DFT results

compound; space group; case; method; remark; result
GaAs; P63/mmc; -; rVV10; -; average band velocity magnitude at EF 3.880 10⁵ m/s
Ti2SiGe; P-6m2; -; LDA; -; average band velocity magnitude at EF 3.009 10⁵ m/s
ordered In0.5Ga0.5Se; P4/mmm; +4.5% biaxial strain in the (001) plane; GGA-PBE; doubtful; "average band velocity magnitude at EF 7.721 10⁵ m/s; strain energy Es 19.10 meV/atom"
SnInAg2; Cmmm; -; GGA-PBE; -; "average band velocity magnitude at EF 11.10 10⁵ m/s; G_Hill 5.89 GPa; E_VRH 17.16 GPa; ν_VRH 0.456; longitudinal sound speed in the polycrystalline material 2.909 km/s; polycrystalline transverse sound velocity 0.830 km/s"
MgPd2Ti; P4/mmm; -; GGA-PBEsol; -; average band velocity magnitude at EF 3.196 10⁵ m/s
Pd3Gd; Pm-3m; +1.6% biaxial strain in the (110) plane; GGA-PBEsol; -; "average band velocity magnitude at EF 4.745 10⁵ m/s; largest atomic spin magnetic moment 6.805 μB; strain energy Es 6.167 meV/atom; mean in-plane stress (negative in compression) 3.736 GPa"
ZrHgNSb; P3m1; -; GGA-PBE; -; average band velocity magnitude at EF 2.654 10⁵ m/s
InCuPt2; P4/mmm; -1% uniaxial strain along [100]; PW91; doubtful; average band velocity magnitude at EF 5.748 10⁵ m/s
hcp Sn; P63/mmc; at 3 GPa; r²SCAN; doubtful; average band velocity magnitude at EF 13.69 10⁵ m/s
AgCuIn2; P4mm; -; rev-vdW-DF2; doubtful; average band velocity magnitude at EF 9.861 10⁵ m/s
Zn3Eu; Fm-3m; -; GGA-PBEsol; -; "average band velocity magnitude at EF 2.619 10⁵ m/s; largest atomic spin magnetic moment 6.441 μB"
PbCuCoFe; F-43m; -; GGA-PBEsol; -; "average band velocity magnitude at EF 4.053 10⁵ m/s; largest atomic spin magnetic moment 2.809 μB"